rhombohedral GaO8V3Zn2 [R-3, no. 148] by HSE06 → maximum absolute local magnetic moment on V (atomic-sphere integration) 1.54 μ_B
trirutile Cr2O6W by HSE06 → maximum absolute local magnetic moment on Cr (atomic-sphere integration) 2.43 μ_B [experiment: ordered moment 2.1 μB (tetragonal, for Cr, neutron diffraction)]
tetragonal CoCrMnO4 [P4122, no. 91] by HSE06 → maximum absolute local magnetic moment on Mn (atomic-sphere integration) 3.35 μ_B, maximum absolute local magnetic moment on Co (atomic-sphere integration) 2.49 μ_B, maximum absolute local magnetic moment on Cr (atomic-sphere integration) 2.44 μ_B
monoclinic Li3MnO6Rh [C2, no. 5] by HSE06 → maximum absolute local magnetic moment on Mn (atomic-sphere integration) 2.65 μ_B, maximum absolute local magnetic moment on Rh (atomic-sphere integration) 0.96 μ_B, maximum absolute local magnetic moment on O (atomic-sphere integration) 0.19 μ_B
trigonal AgBr9Cs3Mg2 [P-3m1, no. 164] by HSE06 → maximum absolute local magnetic moment on Ag (atomic-sphere integration) 0.25 μ_B
triclinic MgMn2O8P2 [P1, no. 1] by HSE06 → maximum absolute local magnetic moment on Mn (atomic-sphere integration) 4.22 μ_B
orthorhombic Ba4IrO8Ti [Cmmm, no. 65] by HSE06 → maximum absolute local magnetic moment on Ir (atomic-sphere integration) 0.49 μ_B
monoclinic Cl2Ti [Pc, no. 7] by HSE06 → maximum absolute local magnetic moment on Ti (atomic-sphere integration) 1.37 μ_B